{"compound": "NiCu6In", "space_group": "P-6m2", "method": "PET-OMat-S (machine-learned potential)", "formation energy from the elements [eV/atom]": 0.05}
{"compound": "ordered Ba0.5Ca0.5Mg2Bi2", "space_group": "#65", "method": "LDA", "remark": "doubtful: it includes the strain energy of another functional's geometry", "formation energy from the elements [eV/atom]": -0.56}
{"compound": "Al4 Mo1", "space_group": "#87", "method": "PET-MAD-S 1.6 (machine-learned potential)", "formation energy from the elements [eV/atom]": -0.29}
{"compound": "Mo1 S2 Te2 Ti1", "space_group": "#187", "method": "LDA", "remark": "doubtful: it includes the strain energy of another functional's geometry", "formation energy from the elements [eV/atom]": -0.80}
{"compound": "Al1 Co2 Zr1", "space_group": "#221", "method": "r2SCAN", "remark": "doubtful", "formation energy from the elements [eV/atom]": -0.39}
{"compound": "Hg6 Se5 Te1", "space_group": "#164", "method": "PBEsol", "formation energy from the elements [eV/atom]": -0.10}
{"compound": "Al2 O6 Pb1 Zr1", "space_group": "#146", "system": "ordered R3 structure with 23% unlike-atom pairs", "method": "r2SCAN", "formation energy from the elements [eV/atom]": -2.84}
{"compound": "Ba3Sn2GeF18", "space_group": "R32", "method": "PET-MAD-S 1.6 (machine-learned potential)", "formation energy from the elements [eV/atom]": -3.34}